Simulation summary

When an ordered monolayer of the alcohol C18H38O (R-OH → RO* + ½ H2, R = octadecyl) on unfunctionalized TiN(100) is calculated with optB88-vdW on rev-vdW-DF2 geometries (remark: not checked against measurements; a small difference, which magnifies errors), the ΔE_rxn per additional molecule for a coverage change from 3.20 to 3.74 nm⁻² (exothermic if negative) is -3.9 eV and the ΔE_rxn per additional molecule for a coverage change from 3.74 to 4.48 nm⁻² (exothermic if negative) is -3.6 eV.

We ran rev-vdW-DF2 on the splitting of surface-bound SiH2I2 into surface-bound SiHI2 and H on the Ni/Si-terminated (111) face of NiSi already carrying 7.8 adsorbed nickel atoms per square nanometer (1.16 nm² of surface per periodic cell) (remark: not checked against measurements; the surface itself rearranges; an adsorbate has partly split; an adsorbed state may be short-lived; it may split as it lands) and found that its energy change of the surface reaction, each species adsorbed on its own is 0.20 eV.

When rock-salt BaO with 4 Ca for Ba in 16 formula units (one quasi-random cell, stress-free, space group P1) is calculated with HSE06 on r2SCAN+rVV10 geometries (remark: not checked against measurements), the calculated band gap is 3.6 eV.

We ran HSE06 on r2SCAN geometries on an In atom (bonded to 6 O; 3.95 Å from the defect) at interstitial H (charge -1; as a hydroxyl; nearest metals In at 2.5 Å, In at 2.6 Å, Zn at 2.6 Å, Zn at 2.7 Å and Zn at 2.7 Å) in amorphous In-Ga-Zn oxide (In:Ga:Zn = 3:1:2) (remark: such values missed their lab check, which had only other elements; a learned potential made the glass; metals trap two of the electrons, and in HSE06 such forms are almost never as stable as charge +1; includes a lasting rearrangement of the glass) and found that its ¹¹⁵In quadrupolar coupling constant C_Q is -159 MHz.

When a single Mg adatom at a square-microfacet (A-type) step on the Ti(0001) surface is calculated with r2SCAN+rVV10 (remark: this method missed its lab check on barriers), the diffusion barrier for hops on the terrace above the step is 0.263 eV, the ledge diffusion barrier, hopping at the foot of the step is 0.173 eV, the step-descent barrier by hopping, from the upper step edge is 0.937 eV, the Ehrlich–Schwoebel barrier for hopping (step-descent saddle energy minus terrace saddle energy) is 0.674 eV, the descent saddle-point energy for the exchange mechanism, relative to the upper-edge adsorption site is 0.945 eV and the ΔE_ES for the exchange mechanism, E_TS(descent) − E_TS(terrace) is 0.682 eV.

We ran harmonic transition-state theory on optB88-vdW//rev-vdW-DF2 on the reaction Cu(hfac)(cod)* → Cu(CF3C(O)CC(CF3)O)(cod)* + H* on Al/Cu-terminated η2-CuAl(001) (axes b < c < a) (cod: 1,5-cyclooctadiene, hfac: hexafluoroacetylacetonate) (remark: the same calculation in rev-vdW-DF2 missed its lab check on barriers; it probably has a faster way to split) and found that its log10 of the backward rate constant in site⁻¹ s⁻¹ at 300 °C and unit coverages is -2.3 and its log10 of the reactive sticking coefficient at 300 °C is 0.0.

When Ba-doped polar orthorhombic Hf0.5Zr0.5O2 (Pca2₁) with Ba on 3.12% of cation sites and charge-compensating vacancies on 1.56% of O sites ((111) film with ε_xx = ε_yy = +1% in the film plane, one Zr16Hf15BaO63 SQS supercell, homogeneous reversal via space group Pbcm, O atoms traversing the cation planes) is calculated with r2SCAN (remark: the same calculation in r2SCAN+rVV10 missed its lab check; real films switch at far lower fields), the E_c,int from the path's maximum slope, forward direction is 17.4 MV/cm and the E_c,int from the path's maximum slope, backward direction is 16.2 MV/cm.

We ran LAK on r2SCAN geometries on R3m-structured InGaZnO4 with 4.9×10²⁰ Zr atoms per cubic centimeter in place of 4% of its In atoms (host crystal with unmixed Ga and Zn layers at its undoped r2SCAN lattice constants, regularly spaced neutral dopants, without spin-orbit effects) (remark: the same calculation in HSE06 missed its lab check) and found that its Drude effective mass in the c direction of the dopant-free host with the same number of electrons in rigid bands is 0.361 mₑ and its conductivity effective mass perpendicular to c (pristine host, rigid-band model, same electron density) is 0.358 mₑ.

When the H2O2/HF(aq) oxidation of SiH3-H (Si-H bond) (+3 explicit H2O, [preassociated etchant] = 1 M, one-step oxidation) is calculated with PBE0-D3(BJ)/SMD//B3LYP-D4 (remark: this method missed its lab check), the reactant-complex free energy at 25 °C, referenced to the free reactants is 23.9 kJ mol⁻¹, the transition-state free energy at 25 °C referenced to infinitely separated reactants (Si–O and H–O bonds formed, Si–H and O–O bonds broken, 4 H transferred) is 125.6 kJ mol⁻¹ and the relative free energy of the product complex (PC) at 25 °C, with the sum of the isolated reactants set to zero is -401.6 kJ mol⁻¹.

We ran HSE06 on the O–Hf complex (O_i–Hf_Si) in β-trisilicon tetranitride (minimum-energy configuration at every charge state) (remark: not checked against measurements) and found that its lowest principal elastic dipole moment at charge 0 (positive sign: defect expands the lattice) is 16.6 eV, its P_2 (q = 0), elastic dipole tensor eigenvalue with P_1 ≤ P_2 ≤ P_3 (positive for expansion) is 22.7 eV and its highest principal component of the elastic dipole tensor, P_max (charge state 0, positive for expansion of the host) is 29.5 eV.

When gaseous ZnCl(NEtMe) (name: chloro(ethylmethylamido)zinc) is calculated with G0W0@ωB97X-D3(BJ)//ωB97X-D3(BJ) (remark: not checked against measurements), the E_B of occupied level 2 (numbered from the HOMO, degenerate levels grouped) is 11.5 eV, the E_B of occupied level 3 (numbered from the HOMO, degenerate levels grouped) is 11.6 eV, the E_B of occupied level 4 (numbered from the HOMO, degenerate levels grouped) is 12.8 eV, the E_B of occupied level 5 (numbered from the HOMO, degenerate levels grouped) is 12.9 eV, the E_B of occupied level 6 (numbered from the HOMO, degenerate levels grouped) is 12.9 eV and the E_B of occupied level 7 (numbered from the HOMO, degenerate levels grouped) is 13.7 eV.

When the reaction Al(C2H5)2(EtCp)* → Al(C2H5)(EtCp)* + C2H5* on Al-terminated RuAl(100) is calculated with rev-vdW-DF2 (remark: this method missed its lab check; an adsorbate's ring lies on the surface, and has nearly left its metal), the activation barrier relative to the adsorbed reactant is 0.75 eV.

We ran HSE06-D3(BJ)//r2SCAN+rVV10 on the etch step (*GeH)(*Si)2Si(OH) + H2O(g) + H2O(g) → (*GeH)(*Si)Si(OH)2 + *SiH + H2O(g) (H2O breaking the Si-Si back bond, with a second H2O as the proton's relay) on Si0.5Ge0.5(100) with each Si–Ge dimer capped by OH at Si and H at Ge, alternating sides along the row (Si site, nearest neighbors before the step: O 1.66 Å, Si 2.35 Å, Si 2.36 Å, Ge 2.47 Å, bond broken: 2.36 Å, cell area: 1.22 nm²) (remark: its k-points omit Γ, so the gap may be too wide; one random arrangement of the alloy) and found that its lowest unoccupied energy level of the slab relative to vacuum after the reaction step and removal of any gaseous product is -2.96 eV.

When the aqueous cleavage of the Si-C bond of SiF3-CH=CH2 (a cluster model of a low-k film, as made or after a plasma) by HF (extra explicit waters: 3, etchant: 1 M, mechanism: associative) is calculated with r2SCAN-D4/SMD//B3LYP-D4 (remark: this method missed its lab check; in ωB97M-V/SMD it lies below a neighboring minimum, so is no barrier from that side), the first transition-state free energy with respect to infinitely separated reactants (silicon–fluorine bond formation and hydrogen transfer, 25 °C) is 28.6 kJ mol⁻¹.

We ran HSE06 on the Ga–C complex (Ga_Si–C_Si) in 4H-carborundum (space group P63mc) (minimum-energy configuration at every charge state) (remark: its two charges lie on unlike sites or axes; not checked against measurements) and found that its ε(0/-1) − E_VBM at ΔV/V = -1.5% (hydrostatic) is 0.517 eV, its ε(0/-1) − E_VBM at ΔV/V = +1.5% (hydrostatic) is 0.516 eV, its defect level E(0/-1) − E_v, (001) biaxial strain of -2% is 0.498 eV, its defect level E(0/-1) − E_v, (001) biaxial strain of +2% is 0.395 eV, its Fermi level above E_V at which the stable charge state changes between 0 and -1, for the lowest-energy defect orientation at -1% strain under uniaxial stress along [100] is 0.486 eV and its Fermi level above E_V at which the stable charge state changes between 0 and -1, for the lowest-energy defect orientation at +1% strain under uniaxial stress along [100] is 0.508 eV.

When heavily magnesium-doped AlAs (F-43m, 1.4×10²¹ dopant atoms/cm³ on 6.25% of the aluminum sites) (without spin-orbit coupling, periodic arrangement of neutral dopant atoms, undoped bulk r2SCAN cell dimensions) is calculated with r2SCAN (remark: the same calculation in HSE06 missed its lab check), the m*_h,opt is 0.625 mₑ and the unscreened plasma energy ħω_p is 1.73 eV.

We ran r2SCAN on an O atom (bonded to 1 Ga and 2 Zn; 3.35 Å from the defect) at interstitial H (charge -1; as a hydroxyl; nearest metals Ga at 2.3 Å, Ga at 2.4 Å, In at 2.8 Å, In at 2.8 Å and Zn at 2.9 Å) in amorphous In-Ga-Zn oxide (In:Ga:Zn = 1:1:2) (remark: not checked against measurements; a learned potential made the glass; it may ionize in a larger cell; metals trap two of the electrons, and in HSE06 such forms are almost never as stable as charge +1; includes a lasting rearrangement of the glass; without the cell's charged background, about 0.2 eV higher per unit of positive charge; with the core hole its sign may differ) and found that its initial-state ΔBE(O 1s) vs. the O mean in the defect-free film is -0.37 eV and its initial-state contribution to the O 1s binding energy shift, referenced to the same atom with no defect present is -0.07 eV.

When an Al atom (bonded to 4 Cl) of intact adsorbed Al2Cl6 on bare Cu(111) (coverage 1.14 per nm²) is calculated with r2SCAN ΔSCF on r2SCAN+rVV10 geometries (remark: its lab check passed, but had no case like this; partly dissociated, with a bond stretched by over 18%; its calibration, in a metal, may not carry over; at best metastable, as a reacted form is lower), the BE(Al 2p3/2) relative to the Fermi edge with single-line experimental calibration is 75.40 eV.

When vacancy-assisted Nb migration in RuTi (space group Pm-3m) (replacing titanium, with a titanium-site vacancy as its partner) is calculated with PBEsol on r2SCAN geometries (remark: not checked against measurements; activation energies built on it missed their lab check), the migration energy for three-dimensional diffusion is 3.06 eV and the energy of the highest solute–vacancy exchange transition state above the lowest-energy solute–vacancy pair is 3.06 eV.

We ran r2SCAN on an O atom (bonded to 3 In and 1 Ga; to 2 In and 1 Ga without the defect; 2.74 Å from the defect) at an O vacancy holding two H (charge 0; as two H on metals; the missing O was bonded to 3 Ga; nearest metals Ga at 1.6 Å, Ga at 2.1 Å, Ga at 2.4 Å, In at 3.3 Å and Ga at 3.4 Å) in amorphous In-Ga oxide (In:Ga = 1:1) (remark: such values missed their lab check; a learned potential made the glass; includes a lasting rearrangement of the glass) and found that its ¹⁷O quadrupolar coupling constant C_Q is 2.91 MHz and its EFG asymmetry parameter η is 0.33.

We ran rev-vdW-DF2 on the reaction Rh(C2H4)2(Cp)* → Rh(cyclo[CCHCHCHCH])(C2H4)2* + H* on Rh(211) precovered with 7.3 CO per nm² (1.78 nm² of surface per periodic cell) (remark: this method missed its lab check on clean surfaces' barriers; the clean surface was searched harder than the layer; the clean surface's value is doubtful) and found that its change in apparent activation energy relative to the clean surface, both measured from the gas phase is 1.40 eV.

When the reaction N-H* + ZrCp(NMe2)3 → N-Zr(C5H5)(NMe2)2* + HNMe2 (first ligand exchange) on (101) face of α-cristobalite (SiO2) bearing 4.9 NH2 per square nanometre (calculated in a cell of 1.63 square nanometers) is calculated with transition-state theory on HSE06-D3(BJ)//r2SCAN+rVV10 (remark: r2SCAN+rVV10 missed its lab check on barriers; the surface is metastable, as it has a lower form), the decadic logarithm of the unimolecular rate constant (s⁻¹) for reaction of the adsorbed complex at 100 °C is 7.1, the decadic logarithm of the unimolecular rate constant (s⁻¹) for reaction of the adsorbed complex at 200 °C is 8.2, the decadic logarithm of the unimolecular rate constant (s⁻¹) for reaction of the adsorbed complex at 300 °C is 8.9 and the decadic logarithm of the unimolecular rate constant (s⁻¹) for reaction of the adsorbed complex at 400 °C is 9.4.

When Al on Zn's site next to interstitial O in InGaZnO4 (space group P2/m) (with its cations ordered, net spin 1 μB at charge 0 and 0 μB at charge -1) is calculated with DD-r2SCAN (remark: one charge is never the lowest (negative U); such values missed their lab check), the relaxation energy in charge state 0, from the equilibrium geometry of charge state -1 is 1.43 eV, the mean number of phonons emitted (Huang–Rhys factor) on relaxing in charge state 0 from the charge -1 geometry is 43, the accepting-mode phonon energy ħΩ for charge state 0, along the 0/-1 configuration coordinate is 30 meV, the relaxation energy in charge state -1, from the equilibrium geometry of charge state 0 is 1.94 eV, the mean number of phonons emitted (Huang–Rhys factor) on relaxing in charge state -1 from the charge 0 geometry is 56 and the accepting-mode phonon energy ħΩ for charge state -1, along the 0/-1 configuration coordinate is 32 meV.

We ran RPBE on rescaled r2SCAN geometries on the defect pair of interstitial oxygen and off-center chlorine substituting for ruthenium in Ru (space group P6₃/mmc, hexagonal) (supercell with 96 lattice sites) (remark: not checked against measurements; may include binding to the vacancy beside Cl; the interaction reaches far, so further shells and periodic images may matter; only an order of magnitude, with no vibrational entropy) and found that its common logarithm of the equilibrium pair formation constant at 100 °C (pairs over the product of unbound solutes, each normalised per host atom, at infinite dilution) is 18.7 and its common logarithm of the equilibrium pair formation constant at 400 °C (pairs over the product of unbound solutes, each normalised per host atom, at infinite dilution) is 10.2.

When gaseous Co(CO)(NO)(N2) (name: carbonyl(dinitrogen)(nitrosyl)cobalt) is calculated with ωB97M-V//ωB97X-D3(BJ) (remark: spin-contaminated), the Co 3d contribution to the orbital from which the electron is removed in vertical ionisation is 75 %, the N 2p contribution to the orbital from which the electron is removed in vertical ionisation is 12 %, the O 2p contribution to the orbital from which the electron is removed in vertical ionisation is 6 %, the Co 4s contribution to the orbital from which the electron is removed in vertical ionisation is 4 % and the RMS radius of the orbital vacated by vertical ionization is 1.2 angstrom.

We ran B2GP-PLYP-D3(BJ)//ωB97X-D3(BJ) on the gas-phase dissociation NbCl5(PMe3) → NbCl4(PMe3) + Cl (remark: not checked against measurements) and found that its bond dissociation energy (BDE) at 0 K is 3.11 eV.

We ran HSE06 on the W–La complex (W_Hf–La_Zr) in ordered Hf0.5Zr0.5O2 (space group Pc) (ordered phase of the alloy, minimum-energy defect configuration at each q) (remark: not checked against measurements) and found that its lowest eigenvalue of the elastic dipole tensor in charge state +1, with the Fermi level at the VBM (positive for lattice expansion) is 8.5 eV, its median eigenvalue of P_ij for q = +1 and E_F = E_v (positive = lattice expansion) is 12.3 eV and its largest eigenvalue of the defect force-dipole tensor at charge +1, with the Fermi level at the valence band edge (positive when the defect expands the lattice) is 19.8 eV.

We ran r2SCAN on a N interstitial defect (N_i) in ordered In0.25Al0.75As (space group P-43m) (atomically ordered alloy) (remark: this charge state isn't settled) and found that its nearest-neighbour N–Al distance, charge state +1 is 1.78 angstrom.

We ran r2SCAN on S-site N (N_S) in 2H-molybdenum(IV) sulfide (space group P63/mmc) (total magnetic moment 1 μB for q = 0 and 0 μB for q = -1) (remark: depends on the cell's size; such values missed their lab check) and found that its photoluminescence linewidth at 0 K for recombination of a conduction-band electron with the defect in charge state 0 is 0.05 eV and its PL band width W(0 K) for hole capture by the -1 state is 0.05 eV.

When the vapor-phase conversion of VOCl3 and CH3 into VOCl2 and CH3Cl by an abstraction mechanism is calculated with ωB97X-D3(BJ), the reacting V-Cl bond length in reactant 1 is 2.12 angstrom, the Mayer's bond order for the reacting vanadium-chlorine bond in the first-listed reactant is 1.12 and the q_Hirshfeld(V) in the first reactant is 0.45 e.

When an ordered monolayer of the carboxylic acid C7H5F9O2 (R-COOH → RCOO* + ½ H2, R = 1H,1H,2H,2H-perfluorohexyl) on bare Ir(111) (2.62 molecules per nm², 1 per cell) is calculated with optB88-vdW on rev-vdW-DF2 geometries (remark: not checked against measurements; a thicker slab probably binds a little more strongly), the monolayer formation energy per molecule from the uncoated substrate and the vapor (negative values favorable) is -1.45 eV.

When the second transition state in the aqueous cleavage of the Si-F bond of Si(OH)3-F by water (1 further explicit water, in pure water, associative path; at this point: Si-F breaks and 2 H transfers) is calculated with B3LYP-D4/C-PCM, the length of the Si–F bond to the leaving group is 2.022 angstrom and the imaginary-mode frequency ν_i (magnitude) is 192 cm⁻¹.